Computed values

Crystal  Space group  Case  Theory  Remark  Energy of substitution [eV]
AgInSe2  R-3m  Mg substituting for Ag, 1 in 7  PBEsol  -  -2.31
CN2Nb3  #187  P dopant on a N site (P_{N}) (site 2 of 3), 1 out of 16  HSE06  doubtful: it includes the strain energy of another functional's geometry  2.67